* O in place of one Si atom 4.5 Å below the Si-terminated CoSi2(111) surface, O relaxes off the site: RPBE on rescaled rev-vdW-DF2 geometries (remark: the same calculation in rev-vdW-DF2 missed its lab check on pure metals; the thin clean slab is slightly more stable with its upper planes slid; in this small cell a structure with slid planes lies lower) substitution energy of O for Si (O referenced to gas-phase H2O minus H2, Si to solid Si) 3.03 eV
* single I-for-Si substitution 0.6 Å beneath the terminating Ni layer of δ-Ni2Si(100), axis convention b < a < c, I relaxes away from the substitutional site: rev-vdW-DF2 (remark: this method missed its lab check on pure metals; the clean slab may be magnetic) substitution energy of I for Si (I referenced to gas-phase HI minus ½ H2, Si to solid Si) -0.36 eV